Fe2Co4Si3Ge (Pmm2, #25), -1% [001] uniaxial strain / DFT-r2SCAN / electronic density of states near the Fermi level (within about 0.2 eV) 0.591 states/eV per atom / spin polarisation near the Fermi level -25.04 % / maximum atom-resolved spin moment 2.559 Bohr magnetons
Hf4MnFe3 (P4/mmm, #123), 8 GPa / revTPSS / electronic density of states near the Fermi level (within about 0.2 eV) 0.482 states/eV per atom / spin polarisation near the Fermi level -24.75 % / maximum atom-resolved spin moment 0.279 Bohr magnetons
BaBiSeS (R3m, #160), using the CaBiSeS cell parameters / DFT-HSE06 / electronic density of states near the Fermi level (within about 0.2 eV) 0.386 states/eV per atom / mean Fermi velocity ⟨vF⟩ 5.391 10⁵ m/s
Hf3ZrBi2P2 (P3m1, #156) / DFT (LDA) / electronic density of states near the Fermi level (within about 0.2 eV) 0.278 states/eV per atom
YSc2Pb4 (Immm, #71) / DFT-PBEsol / electronic density of states near the Fermi level (within about 0.2 eV) 0.577 states/eV per atom
FeCo3Ni4 (Immm), +1.6% biaxial strain in the (100) plane, other dimensions held / DFT-r2SCAN / electronic density of states near the Fermi level (within about 0.2 eV) 0.808 states/eV per atom / spin polarisation near the Fermi level -65.40 % / maximum atom-resolved spin moment 2.996 Bohr magnetons / E_strain 6.904 meV per atom / mean biaxial stress (tension positive) 6.545 GPa
CdSrCrSnO6 (F-43m, #216) / r²SCAN+SOC (remark: doubtful: the average over energy may be far from the value at the Fermi level itself, and can even change the other way) / electronic density of states near the Fermi level (within about 0.2 eV) 0.362 states/eV per atom
scandium monotelluride (P63/mmc, #194) / LDA (VWN) / electronic density of states near the Fermi level (within about 0.2 eV) 0.622 states/eV per atom
Au3Cu (I4/mmm, #139) / WC / electronic density of states near the Fermi level (within about 0.2 eV) 0.275 states/eV per atom / mean Fermi velocity ⟨vF⟩ 11.32 10⁵ m/s / relative total energy (Pm-3m phase taken as zero) 5.15 meV per atom
Au3Al (Immm, #71) / DFT-HSE06 / electronic density of states near the Fermi level (within about 0.2 eV) 0.171 states/eV per atom / mean Fermi velocity ⟨vF⟩ 11.32 10⁵ m/s
NiCu2 (C2/m), at 16 GPa / DFT-PBEsol / electronic density of states near the Fermi level (within about 0.2 eV) 0.656 states/eV per atom
PbSnGePAs (P1) / SOGGA / electronic density of states near the Fermi level (within about 0.2 eV) 0.214 states/eV per atom
CaAg2GeO4 (I222) / vdW-DF-cx / electronic density of states near the Fermi level (within about 0.2 eV) 0.064 states/eV per atom
LaPtPd2Ga2 (Cmmm), -3.6% biaxial strain in the (010) plane / LAK / electronic density of states near the Fermi level (within about 0.2 eV) 0.527 states/eV per atom
Ti3NiS6 (R-3, #148), +1.6% (0001) biaxial strain / DFT-r2SCAN / electronic density of states near the Fermi level (within about 0.2 eV) 0.350 states/eV per atom / E_strain 4.563 meV per atom / mean biaxial stress (tension positive) 2.868 GPa
HfV3Ga2C2 (P3m1, #156) / GAM / electronic density of states near the Fermi level (within about 0.2 eV) 0.549 states/eV per atom